First-principles data

tetragonal Cu2PdH2 (space group I4/mmm, tetragonal)
functional: r²SCAN
density ρ: 8.82 g cm⁻³
DOS at E_F: 0.198 per eV per atom

tetragonal lanthanum ditelluride (LaTe2) (space group P4/nmm, tetragonal)
functional: r2SCAN+rVV10
density ρ: 6.86 g cm⁻³
formation energy with respect to competing phases: -24 meV/atom
atomisation energy per atom: 4.72 eV per atom
DOS at E_F: 0.19 per eV per atom
measured: density = 6.82 g/cm³ (Fe2As structure)

brannerite-type MgV2O6 (space group C2/m)
functional: r²SCAN
density ρ: 3.65 g cm⁻³
formation energy with respect to competing phases: 13 meV/atom
atomisation energy per atom: 5.78 eV per atom

cubic SnLu2Se4 (space group Fd-3m, cubic)
functional: r2SCAN+rVV10
density ρ: 6.34 g cm⁻³
formation energy with respect to competing phases: 97 meV/atom
atomisation energy per atom: 4.89 eV per atom

rhombohedral SnRb3SbH2 (space group R3m, rhombohedral)
functional: r2SCAN+rVV10
density ρ: 3.73 g cm⁻³
formation energy with respect to competing phases: 37 meV/atom
atomisation energy per atom: 2.25 eV per atom

cubic AlInRb2F6 (space group Fm-3m, cubic)
functional: r2SCAN+rVV10
density ρ: 4.21 g cm⁻³
formation energy with respect to competing phases: 61 meV/atom
atomisation energy per atom: 4.51 eV per atom

hexagonal AlNiZr (space group P-62m, hexagonal)
functional: PBEsol
density ρ: 6.29 g cm⁻³
DOS at E_F: 0.40 per eV per atom

monoclinic Pt3Zn2O8 (space group C2/m, monoclinic)
functional: r²SCAN
density ρ: 9.34 g cm⁻³
formation energy with respect to competing phases: 56 meV/atom
atomisation energy per atom: 4.18 eV per atom